- amorphous Al₂O₃ with 7.2×10¹⁴ OH/cm², reaction Hacac → acac* + H* (by O-H scission; Hacac = acetylacetone (enol)), lateral cell area: 1.11 nm²: r2SCAN+rVV10 (remark: this method missed its lab check on barriers; a lower path may exist; one patch of a glass that a learned potential made; the slab has a lower form) barrier height measured from the adsorbed state 1.06 eV, transition-state level, with the zero of energy at the separated reactants -0.38 eV
- amorphous SiO₂ with 4.1 F/nm², ligand transfer F* + AlCl(CH3)2 → CH3* + AlFCl(CH3), which hands CH3 to a top Si atom (originally bonded to 3 O and 1 F), lateral cell area of 1.45 nm²: r2SCAN+rVV10 (remark: this method missed its lab check on barriers; a higher saddle may lie on the way; one patch of a glass that a learned potential made) barrier height measured from the adsorbed state 1.25 eV, relative energy of the transition state, with the separated reactants as zero 0.45 eV, Ea,rev (from the adsorbed products) 1.79 eV, effective activation energy Ea,eff (largest uphill climb from any state to a later one, desorption included) 1.25 eV